Simulation summary

HSE06 on r2SCAN geometries predicts that an In atom (with a share of the trapped electrons; neighbours O at 2.18, 2.22, 2.25, 2.25 and 2.34 Å; nearest metal In at 3.04 Å; 5.46 Å from the defect) at interstitial H (charge -1; as a hydroxyl; nearest metals Zn at 2.6 Å, Zn at 2.7 Å, In at 2.7 Å, In at 2.9 Å and Zn at 3.4 Å) in InGaZnO₄ with an amorphous structure (remark: such values missed their lab check, which had only other elements; a learned potential made the glass; it may ionize in a larger cell; metals trap two of the electrons, and in HSE06 such forms are almost never as stable as charge +1) has a ¹¹⁵In NMR quadrupolar coupling parameter C_Q of 170 MHz and a quadrupolar asymmetry parameter η_Q of 0.30.
ωB97M-V//ωB97X-D3(BJ) gives the gas-phase dissociative ionization e⁻ + H2NCH2CH2NH2 → NH2CH2CH2NH + H⁺ + 2 e⁻ (parent molecule: ethylenediamine) a 0 K thermochemical limit for the reaction of 17.64 eV.
a mean-field microkinetic model on RPBE//rev-vdW-DF2 (worse than guessing on published processes) gives the WSi₂ film grown by thermal ALD from sequential WO₂Cl₂ and SiH₄ exposures, in that order, on Si-terminated tetragonal-phase WSi₂(112) (doses: 10 Pa for 2 s then 100 Pa for 10 s, with 5 s purges) (remark: this model missed its lab check; some by-products' volatility is assumed; saturation is unsure, as dense layers rebuild the surface; no growth of WSi2, with solid SiO2 favoured; that may be false, as this functional puts deposition too far uphill; not yet steady) a net GPC (Si, 100 °C) of 0.00 atoms/nm², a net GPC (W, 100 °C) of 0.0072 atoms/nm², a net GPC (Si, 300 °C) of 0.032 atoms/nm², a net GPC (W, 300 °C) of 0.00 atoms/nm², a net GPC (Si, 400 °C) of 0.050 atoms/nm² and a net GPC (W, 400 °C) of 0.025 atoms/nm².
r2SCAN+rVV10 predicts that a C atom (bonded to 3 C and Ru; one of 2 alike) of intact adsorbed tricarbonyl(2,3-dimethylbutadiene)ruthenium on Mo(110), with half a layer of O in threefold hollows (2×1) (coverage 0.89 per nm²) (remark: at best metastable, as a reacted form is lower) has a smallest bonded C–C distance of 1.41 angstrom, a maximum bond distance r_max(C–C) of 1.50 angstrom, a r(C-Ru) of 2.26 angstrom and a z − z(top heavy atom of the adsorbate-free surface) of 3.2 angstrom.